Simulation summary

At the r²SCAN with hybrid band edges level, amorphous Lu0.7Hf0.3O1.2N0.3 in contact with GaN (remark: a learned potential made the glass; this method failed a lab check: barrier for electrons) shows a CBO (Lu0.7Hf0.3O1.2N0.3 relative to GaN) of 1.423 eV.

At the r²SCAN+rVV10 with HSE06 band edges level, Fddd TiGe2(010) on Cmc21 Si2N2O(010) (remark: this method failed a lab check: a barrier's change between two metals on one substrate) shows a Schottky barrier Φn of 4.08 eV and a Schottky barrier Φp of 2.57 eV.

At the r²SCAN+rVV10 with HSE06 band edges level, a Sb(0001) [R-3m]/Ba2ZnSb2(010) [Ibam] stack (remark: this method failed a lab check: a barrier's change between two metals on one substrate) shows a Schottky barrier Φn of 0.45 eV and a Schottky barrier Φp of 0.17 eV.

At the r²SCAN+rVV10 with HSE06 band edges level, monolayer GeSe on TiS2 (remark: this method failed a lab check: a barrier's change between two contacts, against spectra) shows a Schottky barrier Φn of 1.81 eV and a Schottky barrier Φp of 0.06 eV.

According to HSE06, Sb in place of Si at the interface of NiSi(101) on Si(111) (1.95×10¹⁴ per cm²) (remark: an idealized interface; the same calculation in r2SCAN failed its lab check) has a Schottky barrier height for electrons, φBn of 0.59 eV and a hole barrier height of 0.57 eV.

At the r²SCAN with HSE06 band edges level, the IrSn2/α-Ga2O3(0001) interface (remark: this method failed its lab check) shows a Schottky barrier Φn of 0.92 eV and a Schottky barrier Φp of 3.70 eV.

According to r²SCAN+rVV10 with HSE06 band edges, R-3c Ni3C(11-23) on Pnnm FeAs2(010) (remark: this method failed a lab check: a barrier's change between two metals on one substrate) has a Schottky barrier Φn of 0.38 eV and a Schottky barrier Φp of 0.94 eV.

According to r²SCAN with HSE06 band edges, the Ni2In3/InAs(110) interface (remark: this method failed its lab check) has a Schottky barrier Φn of -0.37 eV and a Schottky barrier Φp of 0.62 eV.

According to r²SCAN+rVV10 with HSE06 band edges, an AuSn(10-10) [P63/mmc]/Sr2ZnN2(110) [I4/mmm] stack (remark: this method failed a lab check: a barrier's change between two metals on one substrate) has a Schottky barrier Φn of 0.38 eV and a Schottky barrier Φp of 1.24 eV.

According to r²SCAN with HSE06 band edges, the V3Rh/BeTe(001) interface (remark: this method failed its lab check) has a Schottky barrier Φn of 2.43 eV and a Schottky barrier Φp of -0.02 eV.

At the r²SCAN+rVV10 with HSE06 band edges level, Pd(001)/polar orthorhombic hafnia-type HfO2(110) shows a Schottky barrier Φn of 3.49 eV.

At the r²SCAN with HSE06 band edges level, the TiSi/BeTe(001) interface (remark: this method failed a lab check: a barrier's change between two contacts on one III–V crystal; this method failed a lab check: a barrier's change between two nitrides or other such compounds on Si or Ge) shows a Schottky barrier Φn of 1.53 eV and a Schottky barrier Φp of 0.88 eV.

According to r²SCAN with HSE06 band edges, the RhSi/Si(110) interface, with segregated Mg (remark: this method failed its lab check) has a Schottky barrier Φn of 0.56 eV and a Schottky barrier Φp of 0.56 eV.

According to r²SCAN with HSE06 band edges, TiRe on Si(110) (remark: this method failed its lab check) has a Schottky barrier Φn of 0.35 eV and a Schottky barrier Φp of 0.77 eV.

According to r²SCAN+rVV10 with HSE06 band edges, an Ag2F(10-10) [P-3m1]/LiNbO2(0001) [P63/mmc] stack (remark: this method failed a lab check: a barrier's change between two metals on one substrate) has a Schottky barrier Φn of 2.22 eV and a Schottky barrier Φp of 0.14 eV.

At the r²SCAN+rVV10 with HSE06 band edges level, Im-3m Mo(110) on Fd-3m La2Hf2O7(110) (remark: this method failed a lab check: a barrier's change between two metals on one substrate) shows a Schottky barrier Φn of 2.15 eV and a Schottky barrier Φp of 3.76 eV.